PET-MAD-S 1.6 (machine-learned potential) predicts that hexagonal TaN [P6$_{3}$mc, no. 186] has a total energy with respect to the WC structure type of 416.2 meV/atom.